Boltzmann equation in the hybrid HSE06 gives Ba2V2Te2O11 [P2_1/m] (temperature: 300) an orientationally averaged κph at T = 300 K from the BTE with HSE06 force constants of 0.78 W m-1 K-1, a lattice thermal conductivity along the least conductive direction at 300 K (BTE, HSE06) of 0.59 W m-1 K-1, a κL anisotropy (max/min) at 300 K from the HSE06 phonon BTE of 1.69, an average phonon linewidth-to-frequency ratio at 300 K from the Boltzmann transport equation with HSE06 of 6.50 % and a ratio of coherences' conductivity κC to total lattice thermal conductivity at 300 K (Boltzmann equation, HSE06) of 48.00 %.
Boltzmann equation in r²SCAN gives ordered Hf0.5Ti0.5O2 [P2_12_12] a r2SCAN BTE coherent share of κ_lat at 300 K of 11.04 %, a lattice thermal conductivity anisotropy ratio κ_max/κ_min at 300 K (BTE, r2SCAN) of 1.85, a r2SCAN phonon thermal conductivity κph in the direction of poorest heat conduction at 300 K of 3.41 W m-1 K-1, a mean phonon Γ/ω at 300 K (r2SCAN BTE) of 3.33 % and a direction-averaged lattice contribution to the thermal conductivity at 300 K from Boltzmann transport theory at the r2SCAN level of 4.91 W m-1 K-1.
r²SCAN gives SrInAlTe4 [P4/nbm] a κph,a (300 K, r2SCAN BTE) of 1.15 W m-1 K-1, a BTE-calculated b-direction phonon thermal conductivity κph at 300 K in r2SCAN of 1.15 W m-1 K-1, a r2SCAN BTE lattice thermal conductivity along c at 300 K of 2.30 W m-1 K-1, a Λ at κ_cum/κL = 0.5 (r2SCAN phonon BTE, 300 K) of 25.6 nm, an isotope-pure κph at T = 300 K, averaged over directions (BTE, r2SCAN) of 1.55 W m-1 K-1 and a 4ph scattering rate Γ_4ph normalised by the total rate for heat-carrying modes at 300 K (BTE with r2SCAN force constants) of 9.3 %.
r²SCAN gives Sc5O7 [C2/m] a r2SCAN full-QHA average linear CTE at 300 K of 9.2 ×10⁻⁶ K⁻¹ and an absolute ratio of negative- to positive-Grüneisen mode contributions to thermal expansion at 300 K, calculated with r²SCAN of 0.00 %.
r²SCAN+rVV10 predicts that NaInTe2 [I-42d] has a shear modulus of 5 GPa and a Young's modulus of 14 GPa.
HSE06 predicts that Mn3WO6 [R-3] has a HSE06 maximum zone-center phonon frequency without the non-analytical term correction of 831 1/cm, a band strength A of the most intense infrared absorption with the HSE06 hybrid functional of 2137 km/mol per formula unit, a ΣI_IR/V (all modes, HSE06) of 92.58 km/mol per Å³ and a HSE06-calculated ratio of the strongest infrared line's strength to the summed strength of all lines of 19 %.
r²SCAN gives a (041)-oriented surface of Pr2InN [Cmcm] a vacuum work function of 3.33 eV.
r²SCAN gives SrZn2O3 [Pmn2_1] a computed direct band gap of 2.07 eV.
r²SCAN predicts that ordered Ga0.5Al0.5N [P3m1] has a total (electronic + ionic) dielectric constant of 9.0.
HSE06 predicts that ZnAl4As4Se [R3m] has a lattice thermal conductivity along the most conductive direction at 300 K from the Boltzmann transport equation with HSE06 of 27.13 W m-1 K-1.
r²SCAN+U predicts that cubic pyrochlore Y2Ge2O7 has a shear modulus of 124 GPa and a Young's modulus of 312 GPa.
Boltzmann equation in r²SCAN gives chalcopyrite BeSnAs2 a r2SCAN BTE coherent share of κ_lat at 300 K of 0.40 %, a lattice thermal conductivity anisotropy ratio κ_max/κ_min at 300 K (BTE, r2SCAN) of 1.11, a lattice thermal conductivity along the least conductive direction at 300 K (BTE, r2SCAN) of 24.05 W m-1 K-1, a mean phonon Γ/ω at 300 K (r2SCAN BTE) of 0.27 % and a r2SCAN direction-averaged lattice thermal conductivity κL at 300 K of 25.8 W m-1 K-1.
r²SCAN gives KAg3Al2 [Cmcm] a volume per atom of 22.3 A^3/atom.
AMSET (r²SCAN's bands fitted to HSE06's, with spin-orbit coupling) gives MgTeO4 [P2/c] (temperature: 900, bands: hse06, carriers: holes, doping: 19) a p-type carrier mobility at 900 K computed with AMSET of 0.0 cm²/(V s), an AMSET hole mobility along the second-best axis at 900 K of 0.0 cm²/(V s), a polar optical phonon (POP) fraction of intrinsic hole scattering at 900 K of 96 %, a Fröhlich scattering rate for holes in the pristine material at 900 K of 1098.1 per ps, a hole mobility at p = 10¹⁹ cm⁻³ and 900 K (AMSET) of 0.0 cm²/(V s) and a hole conductivity σp from AMSET (10¹⁹ holes/cm³, 900 K) of 1 S/cm.
isotropic Eliashberg theory in PBEsol gives Al5Si [P4/mmm] a superconducting Tc within the isotropic approximation to Eliashberg theory of 5.9 K.
r²SCAN+U gives ZrVO3 [R3c] a formation enthalpy of -3.12 eV/atom.
r²SCAN gives CoGeS [Pbca] an incompressibility of 134 GPa.
r²SCAN predicts that ZrSnO4 [Cmmm] has a shear modulus of 98 GPa and a Young's modulus of 254 GPa.
r²SCAN+rVV10 gives Cs2HgSbBr6 [Fm-3m] a volume per atom of 36.6 A^3/atom.
r²SCAN predicts that Fe5Pd7 [P4/mmm] has a formation enthalpy of -0.13 eV/atom.
Boltzmann equation in the hybrid HSE06 predicts that Ca2ZnAsN [Fmmm] (temperature: 300, grain: 50) (remark: without scattering by electrons, k-mesh untested; metallic, and in good metals electrons carry most of the heat; the lattice part leaves out scattering by electrons, so may be too high) has an orientationally averaged κph at T = 300 K from the BTE with HSE06 force constants of 2.45 W m-1 K-1, a lattice thermal conductivity along the least conductive direction at 300 K (BTE, HSE06) of 2.34 W m-1 K-1, a κL anisotropy (max/min) at 300 K from the HSE06 phonon BTE of 1.10 and an isotropically averaged κph for 50 nm grains at 300 K at the HSE06 level of 2 W m-1 K-1.
r²SCAN predicts that Ba2NiSi3 [P-62m] has a shear modulus of 32 GPa and a Young's modulus of 80 GPa.
r²SCAN+DMFT at 600 K with a fixed double counting, paramagnetic, with an assumed rate for phonons gives ZrFeAl [Amm2] a DMFT resistivity in the paramagnetic state at 600 K of 124 uOhm cm.
Boltzmann equation in r²SCAN+U predicts that Cu3ZnV4O14 [P1] (temperature: 100) has a mean phonon Γ/ω at 100 K (r2SCAN+U BTE) of 1.46 % and a relative contribution of phonon coherences to the lattice thermal conductivity at 100 K (BTE, r2SCAN+U) of 4.70 %.
r²SCAN+rVV10 predicts that Ba2W3O10 [C2/m] has a density of 8.17 g/cm3, an E_compound − E_competing phases of 32 meV per atom, an E_coh of 6.59 eV/atom and a density of states at the Fermi level of 0.05 per eV per atom.
r²SCAN+rVV10 predicts that Cu5Ge3 [P6_3/mcm] has a magnetic moment per atom of 0.00 μB per atom.
r²SCAN+rVV10 predicts that orthorhombic BeSiN2 [Pna21] has a magnetic moment per atom of 0.00 μB per atom.
r²SCAN predicts that FeCo5Ga4 [P4/mmm] has a plasma frequency anisotropy ωp,mid/ωp,max along the principal axes of 1, a solar absorption efficiency of a flat surface of 46 %, a visible light transmission (VLT) at 200 nm film thickness of 0.00 %, a negative of the ratio of the real to the imaginary part of the permittivity at 555 nm of 0.00, a reflectivity at 555 nm of 52 % and a reflectance difference between polarizations at 555 nm of 0 points.
r²SCAN+rVV10 predicts that Sr2GaSbO6 [R-3] has a formation enthalpy of -2.55 eV/atom.
r²SCAN+U predicts that HoFeO3 [Pnma] (remark: 4f moments left out) has a magnetic moment per atom of 0.00 μB per atom. Experiment gives it a saturation moment per atom of 0.0082 μB (orthoferrite, in a saturating field, weak ferromagnetic moment of canted antiferromagnet).
r²SCAN+U predicts that NaNi2IO6 [R-3] has a magnetic moment per atom of 0.00 μB per atom.
r²SCAN+rVV10 gives a (100)-oriented surface of ordered KSb0.5As0.5 [P2_1/c] a surface formation energy of 0.22 J m⁻².